DFT results

Q: What does DFT-r2SCAN give for one extra H2O molecule (intact or dissociated into two OH groups) in a-InGaZnO4 (cooling rate 3 K/ps) (charge 0, as two hydroxyls, with O bonded to In at 2.18 Å, In at 2.31 Å, Zn at 2.38 Å, and O bonded to Zn at 2.05 Å, In at 2.12 Å, In at 2.38 Å) (remark: a learned potential made the glass)?
A: The highest harmonic frequency from a partial Hessian of the defect atoms only is 3464 cm-1 and the mean Bader charge on those oxygen atoms is -1.27 e.